Crystal & Symmetry & Method & Result \\
\hline
Sc4AlN5 & I4/mmm & DFT (PBEsol) & density 4.292 g/cm³; mean distance to the nearest neighbour 2.136 Å; lattice constant a 3.127 Å; lattice constant c 21.91 Å; mean distance from the Al site to its 6 nearest neighbours 2.163 Å \\
GeBi$_{4}$Te$_{7}$ & P-3m1, trigonal & rev-vdW-DF2 & volume 33.4 Å³ per atom \\